First-principles data

| crystal | space group | system | theory | result |
|---|---|---|---|---|
| Zr2AlN | #194 | spin-orbit: if heavy | phonons alone in r²SCAN, at 300 K | phonon contribution to the electrical resistivity at room temperature at the r2SCAN level, with any spin-orbit coupling (SOC) correction included 24.36 μΩ-cm; electronic mean free path ℓ at room temperature from r²SCAN, with any spin–orbit coupling correction included 7.1 nm |
| LiCo2Si | #225 | spin-orbit: if heavy | r2SCAN | r2SCAN electron-phonon resistivity at room temperature in the lowest-resistivity direction, including any SOC correction 3.63 μΩ-cm; resistivity anisotropy ρ_max/ρ_min (r2SCAN, with any spin-orbit correction) 1.00; phonon contribution to the resistivity at 77 K from Ziman's formula with the r2SCAN functional and any spin-orbit coupling (SOC) correction 0.30 μΩ-cm; phonon-limited TCR at room temperature (r2SCAN, including any SOC correction) 0.415 % per K; τ_Drude (300 K, r2SCAN, SOC-corrected where applicable) 41.1 fs; bare plasma frequency from the r2SCAN functional, after any correction for spin-orbit effects 5.72 eV |